DFT results

vdW-DF-cx gives the (110) surface of ScPdCuSn in No. 216 (9.1-Å-thick slab) (remark: doubtful: it includes the strain energy of another functional's geometry) a surface energy γ of 1.45 J m⁻².

MS-B86bl predicts that the (010) surface of ordered Ta$_{0.5}$Nb$_{0.5}$Au in No. 35 (8.4-Å-thick slab) (remark: doubtful: it includes the strain energy of another functional's geometry) has a surface energy γ of 1.85 J m⁻².

HISS predicts that the (001) surface of V2O3 in C2/m (12.9 Å film) (remark: doubtful: it includes the strain energy of another functional's geometry) has a surface energy γ of -4.15 J m⁻².

r²SCAN+D4 predicts that the (001) surface of CsAuTeSe$_2$ in No. 15 (14.5-Å-thick slab) (remark: doubtful: it includes the strain energy of another functional's geometry) has a surface energy γ of 0.16 J m⁻².

GGA-PBEsol predicts that the (100) surface of PtNi$_2$Cu$_5$ in No. 139 (9.0-Å-thick slab) has a surface energy γ of 2.13 J m⁻².

PET-OMat-S (machine-learned potential) gives the (101) surface of Fe$_2$Ir$_3$Zn in No. 123 (10.4-Å-thick slab) a surface energy γ of 2.15 J m⁻².

GAM predicts that the (010) surface of Zr$_5$CN$_4$ in No. 71 (9.1-Å-thick slab) (remark: doubtful: it includes the strain energy of another functional's geometry) has a surface energy γ of 1.09 J m⁻².

r²SCAN+rVV10 gives the (100) surface of MgPt2Ni in I4/mmm (7.8 Å film) (remark: doubtful: it includes the strain energy of another functional's geometry) a surface energy γ of 2.12 J m⁻².

HSE06 hybrid DFT predicts that the (010) surface of Sc$_5$ZrSb$_6$ in No. 12 (18.4-Å-thick slab) (remark: doubtful: it includes the strain energy of another functional's geometry) has a surface energy γ of 1.09 J m⁻².

LAK predicts that the (11-20) Cl2FrI surface in No. 166 (9.5 Å thick layer) (remark: doubtful: it includes the strain energy of another functional's geometry) has a surface energy γ of 0.14 J m⁻².

PET-OMat-S (machine-learned potential) predicts that the (100) surface of RuRh$_4$Pt$_4$ in No. 139 (16.3-Å-thick slab) has a surface energy γ of 2.18 J m⁻².

GGA-PBEsol gives the (001) surface of ZnAs2 in P43212 (14.5 Å film) a surface energy γ of 0.43 J m⁻².

r²SCAN+D3(BJ)-ATM gives the (010) surface of Sc$_5$GeS$_5$ in No. 12 (7.8-Å-thick slab) a surface energy γ of 0.80 J m⁻².

GGA-PBEsol predicts that the (110) surface of ordered Hf$_{0.5}$Zr$_{1.5}$Pd in No. 99 (9.3-Å-thick slab) has a surface energy γ of 1.94 J m⁻².

HSE06 hybrid DFT gives the (010) surface of Ti2N2O in Cmc21 (12.0 Å film) a surface energy γ of 1.43 J m⁻².

r2SCAN meta-GGA gives the (100) surface of KHS (potassium hydrosulfide) in No. 63 (7.0-Å-thick slab) a surface energy γ of 0.22 J m⁻².